According to ωB97X-D3(BJ), the reactant-side complex (gas-phase insertion, MoOCl₃ + SiF₂ → MoO(SiClF₂)Cl₂) (doublet state) has a Mo–Cl distance (bond broken in the reaction) of 2.39 angstrom, a MBO of the Mo–Cl bond that breaks in the reaction of 0.71, a Mo-Si internuclear distance for the bond formed in going from reactants to products of 3.29 angstrom, a molybdenum-silicon bond order from Mayer analysis for the bond that the reaction forms of 0.05, a Si-Cl internuclear distance for the bond formed in going from reactants to products of 2.48 angstrom and a silicon-chlorine bond order from Mayer analysis for the bond that the reaction forms of 0.49.

At the ωB97X-D3(BJ) level, the saddle point for the gas-phase Mo(CH₃)₃Cl₂ + Al(CH₃)₃ → Mo(CH₃)₄Cl + Al(CH₃)₂Cl ligand-exchange reaction (S = 1/2 pathway) shows a Mo···Cl separation in the bond undergoing cleavage of 2.40 angstrom, a Mayer bond order (MBO) of the Mo–Cl bond being broken of 0.79, an Al···C separation in the bond undergoing cleavage of 1.99 angstrom, a Mayer bond order (MBO) of the Al–C bond being broken of 0.95, a length of the developing molybdenum–carbon bond of 3.16 angstrom and a forming-bond Mo-C Mayer BO of 0.12.

According to ωB97X-D3(BJ), the gas-phase protolysis MoCp2Cl2 + HI → MoCp2ClI + HCl has a d(Mo-Cl) for the reacting bond of reactant 1 of 2.44 angstrom, a Mo-Cl Mayer BO (reacting bond, reactant 1) of 0.91, a Hirshfeld charge of Mo in the first reactant of 0.50 e, a H–I interatomic distance for the bond undergoing reaction in the second reactant of 1.61 angstrom and a second-reactant Mayer bond order for the H–I bond that undergoes reaction of 0.99.

At the ωB97X-D3(BJ) level, the prereaction complex for gas-phase formation of Mo(NH₂)₃Cl₂ and HCl from Mo(NH₂)₂Cl₃ and NH₃ by protonolysis (doublet state) shows a Mo–Cl distance (bond broken in the reaction) of 2.34 angstrom, a MBO of the Mo–Cl bond that breaks in the reaction of 0.98, a H–N distance (bond broken in the reaction) of 1.02 angstrom, a MBO of the H–N bond that breaks in the reaction of 0.96, a Mo-N internuclear distance for the bond formed in going from reactants to products of 2.28 angstrom and a molybdenum-nitrogen bond order from Mayer analysis for the bond that the reaction forms of 0.47.

At the ωB97X-D3(BJ) level, the protonolysis reaction MoCl₄(g) + CH₃SH(g) → Mo(CH₃S)Cl₃(g) + HCl(g) shows a d(Mo-Cl) for the reacting bond of reactant 1 of 2.22 angstrom, a Mo-Cl Mayer BO (reacting bond, reactant 1) of 1.12, a Hirshfeld charge of Mo in the first reactant of 0.61 e, a H–S interatomic distance for the bond undergoing reaction in the second reactant of 1.34 angstrom and a second-reactant Mayer bond order for the H–S bond that undergoes reaction of 0.98.

At the ωB97X-D3(BJ) level, the transition state of the gas-phase protolysis MoCp2Cl2 + CH3OH → Mo(CH3O)Cp2Cl + HCl (singlet PES) shows a Mo···Cl separation in the bond undergoing cleavage of 3.21 angstrom, a Mayer bond order (MBO) of the Mo–Cl bond being broken of 0.35, a H···O separation in the bond undergoing cleavage of 0.99 angstrom, a Mayer bond order (MBO) of the H–O bond being broken of 0.86, a length of the developing molybdenum–oxygen bond of 2.98 angstrom and a forming-bond Mo-O Mayer BO of 0.17.

At the ωB97X-D3(BJ) level, the prereaction complex for gas-phase formation of MoCl₂F₃ and HCl from MoCl₃F₂ and HF by protonolysis (doublet state) shows a Mo–Cl distance (bond broken in the reaction) of 2.34 angstrom, a MBO of the Mo–Cl bond that breaks in the reaction of 0.98, a H–F distance (bond broken in the reaction) of 0.95 angstrom, a MBO of the H–F bond that breaks in the reaction of 0.89, a Mo-F internuclear distance for the bond formed in going from reactants to products of 2.40 angstrom and a molybdenum-fluorine bond order from Mayer analysis for the bond that the reaction forms of 0.23.